First-principles data

- Li6Cl2IBr3 (#1): DFT (r2SCAN) average distance from Br to its 4 nearest neighbors 2.539 Å
- Li2CaMgBrCl5 (#1): DFT (r2SCAN) average distance from Br to its 4 nearest neighbors 2.745 Å